Simulation summary

Crystal  Symmetry  Method  Result
BaNiSiGe  Pm  PBEsol  average DOS within approximately ±0.4 eV of the Fermi level 0.609 states/eV per atom; energy relative to the composition-weighted average of BaNiGe$_2$ and BaNiSi$_2$ in their Cmcm forms 5.200 meV atom⁻¹
W$_2$Ru$_2$CuNi$_3$  Fmmm  r2SCAN  bulk modulus B$_0$ 276 GPa